Simulation summary

| crystal | symmetry | case | theory | remark | result |
|---|---|---|---|---|---|
| β-Si3N4(0001) with respective NH2 and NH surface densities of 6.0 and 6.0 nm⁻² | - | reaction N-H* + SiMe3(NHSiMe3) → N-SiMe2(NHSiMe3)* + CH4 (first ligand exchange), 1.50 nm² supercell | r²SCAN+rVV10 | charges from the smooth valence density | AIM charge of the reacting N atom in the transition structure -1.88 e; AIM charge of the reacting H atom in the transition structure 0.47 e; AIM charge of the reacting Si atom in the transition structure 2.88 e; AIM charge of the reacting C atom in the transition structure -0.39 e |
| W at the Σ3 (111)[1-10] STGB in bcc Mo | - | on Mo sites, solute coverage 2.91 atoms/nm² | LAK + Landauer transport | the same calculation in r2SCAN missed its lab check on pure metals' clean boundaries; the solute hardly binds there; the solute's site lies off the boundary plane; may not be converged | increase in resistance-area product over the clean boundary 0.014 fΩ m²; resistance-area product 0.821 fΩ m²; 1 − T̄ (T̄ = mean electron transmission probability) 48.8 %; ballistic Landauer conductance per unit area 0.5951 ×10¹⁵ S/m² |
| W at the Σ7 (21-30)[0001] symmetric tilt grain boundary in hcp Ru | - | on Ru sites, solute coverage 1.64 atoms/nm² | r²SCAN + Landauer transport | this method missed its lab check on pure metals' clean boundaries; may not be converged | increase in resistance-area product over the clean boundary 0.064 fΩ m²; resistance-area product 0.640 fΩ m²; 1 − T̄ (T̄ = mean electron transmission probability) 48.4 %; ballistic Landauer conductance per unit area 0.7566 ×10¹⁵ S/m² |
| TeEt2 adsorbed on hydroxylated α-Al2O3(0001), with 15.3 bridging OH per nm² | - | coverage 0.73 per nm², intact | RPBE-D3//r²SCAN+rVV10 | not checked against measurements | E_slab+ads − E_slab − E_ads,free -0.75 eV |
| isolated Al atom on defective free-standing ML 1H-MoSe2 (one V_Se, upper Se sublayer) | - | at the first-order saddle point of the penetration path | r²SCAN+rVV10 | - | height relative to the layer mid-plane (negative below) 0.11 Å; q_Bader(Al) 2.07 e; atomic moment of aluminum by Hirshfeld analysis 0.00 Bohr magnetons; total spin magnetic moment 1 Bohr magnetons; closest Al–Se distance 2.33 Å; closest Al–Mo distance 2.46 Å |
| hydroxyl-covered monoclinic ZrO2(-111) with a bridging OH density of 4.5 × 10¹⁴ cm⁻² | - | surface Zr atom (bonded to 6 O, and to O of the adsorbate; 1.2 Å below the adsorbate-free surface's top heavy atom) beside reacted EtCOOH (split into C3H5O2 (on Zr) and H (on O)), coverage 0.75 × 10¹⁴ cm⁻² | HSE06 ΔSCF on r²SCAN+rVV10 geometries | its lab check passed, but had no case like this; other products may be lower; less sure for a transition metal in a compound | Zr 3d5/2 binding energy shift relative to the substrate peak 0.35 eV |
| HfO2 | Pca2_1 | point defect Ru_Hf | DD-RSH-CAM | - | r_min(Ru–O), charge state q = 0 1.93 Å; off-centre displacement of the Ru atom at charge 0 0.28 Å; r_min(Ru–O), charge state q = -1 1.99 Å; off-centre displacement of the Ru atom at charge -1 0.26 Å; r_min(Ru–O), charge state q = -2 2.07 Å; off-centre displacement of the Ru atom at charge -2 0.40 Å |
| amorphous In-Ga-Zn oxide (In:Ga:Zn = 1:4:1) | - | Ga atom (bonded to 5 O; 3.98 Å from the defect) at interstitial H (charge +1; as a hydroxyl; nearest metals Ga at 2.5 Å, In at 2.7 Å, Ga at 2.8 Å, In at 3.1 Å and Ga at 3.2 Å) | HSE06 on r²SCAN geometries | such values missed their lab check; a learned potential made the glass | ⁷¹Ga quadrupolar coupling constant C_Q -20.0 MHz |
| H-terminated Si(100)-(2×1), one H per surface dimer atom | - | reaction Si-H* + SiH2I2 → Si-SiH2I* + HI, lateral cell area 1.18 nm², under 10 Pa of gas | transition-state theory on ωB97M-V//r²SCAN+rVV10 | r2SCAN+rVV10 missed its lab check on sticking probabilities; an upper limit; other bonds change too; the saddle may be that of another motion; with estimated vibrations | log₁₀ of the net reaction rate per surface site (s⁻¹) at 150 °C, side reactions ignored -15.1; log₁₀ of the net reaction rate per surface site (s⁻¹) at 250 °C, side reactions ignored -12.2; log₁₀ of the net reaction rate per surface site (s⁻¹) at 350 °C, side reactions ignored -10.3; log₁₀ of the net reaction rate per surface site (s⁻¹) at 450 °C, side reactions ignored -8.8 |
| GaN | P6_3mc | WZ, isotropic in-plane tensile strain in (0001), out-of-plane σzz = 0 | RPBE | - | in-plane Cauchy stress (σ1 + σ2)/2 under 0.8% biaxial strain 2.95 GPa; in-plane Cauchy stress (σ1 + σ2)/2 under 2% biaxial strain 6.97 GPa; in-plane Cauchy stress (σ1 + σ2)/2 under 4% biaxial strain 12.7 GPa; in-plane Cauchy stress (σ1 + σ2)/2 under 6% biaxial strain 17.4 GPa; in-plane Cauchy stress (σ1 + σ2)/2 under 8% biaxial strain 21.0 GPa; in-plane Cauchy stress (σ1 + σ2)/2 under 10% biaxial strain 23.7 GPa |
| amorphous InGaZnO4 of low density (5.53 g/cm³) | - | In atom (bonded to 5 O; 3.92 Å from the defect) at an O vacancy (charge 0; the missing O was bonded to 1 In, 1 Ga and 1 Zn; nearest metals Zn at 1.4 Å, Ga at 1.7 Å, In at 1.9 Å, Zn at 2.8 Å and Zn at 3.4 Å) | r2SCAN meta-GGA | such values missed their lab check, which had only other elements; a learned potential made the glass; the sign means little, as η is near 1 | ¹¹⁵In NQCC (C_Q) 249 MHz; asymmetry ηQ of the quadrupole coupling tensor 0.91 |
| near-interfacial oxygen vacancy in the Al2O3/Al0.25Ga0.75N(0001) system | - | 0.8 Å into the amorphous Al2O3 from interface 1, the Ga face, (0001), of Al0.25Ga0.75N against Al2O3, total charge 0, reaction: the O vacancy + H2 → 2 H on its cations | r2SCAN meta-GGA | one path at one site in one model; an end point may not be fully relaxed; more than one step, with one saddle converged; not checked against measurements | forward activation energy 0.60 eV |
| RhSi | P213 | free-standing 0.84 nm diameter [100] nanowire, 20 atoms per repeat, as Rh10Si10 | r2SCAN meta-GGA | - | mean change in bond length after relaxation, relative to the as-cut structure -1.7 %; greatest width of the nanowire between atomic centres 6.9 Å |
| gas-phase ion-pair dissociation e⁻ + IrHCl2 → IrHCl⁺ + Cl⁻ + e⁻ | - | - | PBE0-D3(BJ)//ωB97X-D3(BJ) | not checked against measurements | thermodynamic threshold energy at 0 K 9.31 eV |
| RhAl | Pm-3m | substitutional Co on the Al sublattice at an anti-phase boundary on (110), R = 1/2[1-11], after in-plane sliding away from the ideal structure | PBEsol on r²SCAN geometries | not checked against measurements | E_seg at the site nearest the fault plane, negative for binding 0.201 eV; ΔE_seg (most favorable site near the fault, negative = segregation favored) 0.195 eV |
| Ag self-diffusion in bulk fcc Ag | - | - | GGA-PBEsol | the same calculation in r2SCAN missed its lab check | overall diffusion activation energy (migration plus any defect formation) 1.72 eV |
| Mo–Tc pair (neutral atoms, isolated) | - | lowest-energy spin-unrestricted solution found | scalar-relativistic PBE0 | unlike r2SCAN's | excess of α over β electrons at an interatomic distance of 0.45 Å 1 |
| anatase TiO2 | - | (001) film at -3% biaxial strain, space group I41/amd, the ideal anatase cell's axes a ≤ b, single domain at 0 K and fixed strain | DFT-LDA | the same calculation in r2SCAN+rVV10 missed its lab check; its symmetry isn't settled | out-of-plane dielectric constant between fields of ±1 MV/cm 26.0; out-of-plane polarization change ΔP⊥ under an applied field of 1 MV/cm 2.21 μC/cm2; out-of-plane energy storage density at 1 MV/cm 1.10 J/cm³ |
| gas-phase reaction TaCl3(OiPr)2 → TaCl3(OiPr) + OiPr | - | - | r²SCAN-D4//PBE0-D3(BJ) | not checked against measurements | BDE at 298 K 403.1 kJ mol⁻¹ |
| Cl–Ir pair (neutral atoms, isolated) | - | energies in the center-of-mass system, collision at zero impact parameter, lowest state found | scalar-relativistic CCSD(T) | not checked against measurements | turning-point distance for a collision energy of 300 eV 0.833 Å; turning-point distance for a collision energy of 1000 eV 0.599 Å; turning-point distance for a collision energy of 3000 eV 0.423 Å |
| aluminum interstitial in amorphous TaC | - | geometry-optimized from the largest cavities, site average | r2SCAN meta-GGA | a learned potential made the glass | Bader partial charge of aluminum at the transition state of the lowest-activation-energy hop 1.88 e; volume assigned to aluminum by Bader partitioning at the transition state of the lowest-activation-energy hop 6.7 Å3; magnetic moment of Al at the easiest hop's saddle 0.0 Bohr magnetons; nearest-neighbour distance of Al at the saddle point of the lowest-barrier hop 1.99 Å |
| methyl-terminated amorphous SiO2 with residual OH (2.8 Si-CH3 and 1.4 OH per nm²), a model of SiOCH | - | reaction O-H* + AlCl3 → O-AlCl2* + HCl at a full inhibitor layer of (dimethylamino)trimethylsilane (bound by SiMe3(NMe2) + H* → SiC3H9* + C2H7N; 0.7 per nm²), 1.45 nm² supercell | HSE06-D3(BJ)//r²SCAN+rVV10 | not checked against measurements; from a constrained structure, not a true saddle; one patch of a glass that a learned potential made; the slab may have a lower form | ΔE‡ relative to the separated reactants 0.64 eV; activation barrier from the adsorbed state 1.89 eV; ΔETS, inhibited minus uninhibited surface, each at its best site 1.35 eV |
| NH3 on p(2×2)-O/Ir(111), 0.25 ML O in fcc hollows | - | adsorbed as the whole molecule, 0.98 per square nanometre | vdW-DF2 | not checked against measurements | E_slab+ads − E_slab − E_ads,free -1.16 eV |
| aqueous [Co(C6H4NO2)(H2O)4]⁺ | - | octahedral, quartet, ligand bound by 1 carboxyl O and 1 ring N; ligand, in any protonation state: picolinate | B3LYP-D4/C-PCM with no outer waters | - | length of the O–H bond to the most positive H atom 0.971 Å; ZPVE 500.4 kJ mol⁻¹; coordination number of cobalt 6 |